First-principles data

RbAl(SO4)2 in P-3
functional: HSE06
calculated least direct gap: 8.30 eV